Simulation summary

formula  symmetry  system  theory  distance between the Si-C neighbours that the load stretches most (at 0% tensile strain) [Å]  distance between the Si-C neighbours that the load stretches most (at 1% tensile strain) [Å]  distance between the Si-C neighbours that the load stretches most (at 2.5% tensile strain) [Å]  distance between the Si-C neighbours that the load stretches most (at 5% tensile strain) [Å]  distance between the Si-C neighbours that the load stretches most (at 7.5% tensile strain) [Å]  distance between the Si-C neighbours that the load stretches most (at 10% tensile strain) [Å]
SiC (silicon carbide)  #186  6H phase, stretched in the [10-10] direction, transverse and shear stresses relaxed  r²SCAN  1.884  1.895  1.913  1.946  1.984  2.028